[r²SCAN] Ir₅MoSc₂B₂ (space group P4/mbm): calculated band gap with spin-orbit coupling = 0.00 eV
[r²SCAN] ZnPd₂Hf₃ (space group P4mm): calculated band gap with spin-orbit coupling = 0.00 eV
[r²SCAN] PtNiFe₂ (space group I-4m2): calculated band gap with spin-orbit coupling = 0.00 eV
[r²SCAN] Sn₃CaSr (space group Cmcm): calculated band gap with spin-orbit coupling = 0.00 eV
[r²SCAN] MoNb₅Sb₂ (space group P-4m2): calculated band gap with spin-orbit coupling = 0.00 eV
[r²SCAN] Hf3Mn2Pt (space group P4/mmm): calculated band gap with spin-orbit coupling = 0.00 eV
[HSE06] Mg₂Sb (space group C2/m): calculated band gap with spin-orbit coupling = 0.00 eV
[r2SCAN+rVV10] ZrAuTe₂ (space group Amm2): calculated band gap with spin-orbit coupling = 0.00 eV
[r²SCAN] PtIr₂Sc₄ (space group R-3m): calculated band gap with spin-orbit coupling = 0.00 eV
[HSE06] Na2PtH2 (space group I4/mmm): calculated band gap with spin-orbit coupling = 0.00 eV
[r²SCAN] L12 Pt₃Er (remark: 4f levels left out): calculated band gap with spin-orbit coupling = 0.00 eV
[r²SCAN] MgMn2Pt3 (space group P4/mmm): calculated band gap with spin-orbit coupling = 0.00 eV
[r2SCAN+rVV10] SnIn₄MnSe₈ (space group R3m): calculated band gap with spin-orbit coupling = 0.00 eV
[r²SCAN] AuPt₂Ba₃ (space group Cmmm): calculated band gap with spin-orbit coupling = 0.00 eV
[r²SCAN] Pt2FeAl (space group Pmmn): calculated band gap with spin-orbit coupling = 0.00 eV
[r²SCAN] Ir₁₂Sc₂B₇ (space group P-6): calculated band gap with spin-orbit coupling = 0.00 eV